Q: What does DFT-PBE give for α-thorium disilicide(0 0 1)?
A: The surface energy per unit area is 0.96 J/m2.

Task: estimate the DFT (r2SCAN) result for the (100) surface of LaNi4Al [Cmmm] (no spin).
Answer: surface energy per unit area 1.70 J/m2

Task: estimate the r2SCAN+rVV10 result for ε-tantalum mononitride(101̄1) [P6̄2m, #189].
Answer: surface energy per unit area 2.93 J/m2

Q: What does r2SCAN+rVV10 give for monoclinic Ge₂TeSeS₂(0 0 1) [C2, #5]?
A: The surface energy per unit area is 0.45 J/m2.

Task: estimate the r2SCAN+rVV10 result for the (110) surface of Pd3PaSe4 [P42/mmc].
Answer: surface energy per unit area 0.74 J/m2

Task: estimate the DFT (r2SCAN) result for tetragonal ZrZn₂Al(1 1 0) [P4/mmm, #123].
Answer: surface energy per unit area 1.85 J/m2

Q: What does DFT (r2SCAN) give for orthorhombic LaIrAl(1 0 1) [Pnma, #62]?
A: The surface energy per unit area is 0.97 J/m2.

Q: What does DFT (r2SCAN) give for the (21-30) surface of PtPb [P63/mmc]?
A: The surface energy per unit area is 0.77 J/m2.

Q: What does DFT (r2SCAN) give for orthorhombic RaNi₁₂B₆(0 0 1) [Cmc2₁, #36] (non-spin-polarized)?
A: The surface energy per unit area is 1.89 J/m2.

Task: estimate the DFT (r2SCAN) result for orthorhombic Zr₂Ni(0 0 1) [Cmcm, #63] (non-spin-polarized).
Answer: surface energy per unit area 1.78 J/m2

Task: estimate the DFT (r2SCAN) result for tetragonal CuZnS₂(2 0 1) [P4̄m2, #115].
Answer: surface energy per unit area 0.57 J/m2

Task: estimate the DFT (r2SCAN) result for the (100) surface of LiTaN2 [I41/amd].
Answer: surface energy per unit area 1.01 J/m2

Task: estimate the DFT (r2SCAN) result for trigonal ScHf₁₀N₁₂(21̄1̄1) [P3̄1m, #162].
Answer: surface energy per unit area 2.07 J/m2

Task: estimate the DFT (r2SCAN) result for tetragonal AcPt₂Sn₂(1 1 2) [I4/mmm, #139].
Answer: surface energy per unit area 0.82 J/m2

Q: What does DFT (r2SCAN) give for monoclinic BaLa₃Pr₂Ni₆(0 0 1) [P2₁/m, #11] (non-spin-polarized)?
A: The surface energy per unit area is 0.28 J/m2.

Task: estimate the DFT (r2SCAN) result for cubic ZrCu₂Zn(1 1 0) [Fm3̄m, #225].
Answer: surface energy per unit area 1.82 J/m2

Q: What does DFT (r2SCAN) give for Co2Si-type dinickel germanide(2 0 1) (non-spin-polarized)?
A: The surface energy per unit area is 1.60 J/m2.

Task: estimate the r2SCAN+rVV10 result for monoclinic Ca₃La₈N₉H₂(0 0 1) [C2/m, #12].
Answer: surface energy per unit area 0.76 J/m2

Q: What does r2SCAN+rVV10 give for gamma''-NbNi₃(1 1 2) [I4/mmm, #139] (non-spin-polarized)?
A: The surface energy per unit area is 2.73 J/m2.

Q: What does r2SCAN+rVV10 give for the (102) surface of γ-ZrH [P42/mmc]?
A: The surface energy per unit area is 2.15 J/m2.

Q: What does r2SCAN+rVV10 give for cubic niobium iron antimonide(1 1 1) [F4̄3m, #216] (non-spin-polarized) (remark: may be polar)?
A: The surface energy per unit area is 2.31 J/m2.

Task: estimate the r2SCAN+rVV10 result for the (112) surface of TaAs [I41md].
Answer: surface energy per unit area 2.29 J/m2

Task: estimate the r2SCAN+rVV10 result for tetragonal LaIr(1 0 1) [P4/mmm, #123].
Answer: surface energy per unit area 1.13 J/m2

Task: estimate the r2SCAN+rVV10 result for orthorhombic SrMg₂Pd(0 4 1) [Cmcm, #63].
Answer: surface energy per unit area 0.80 J/m2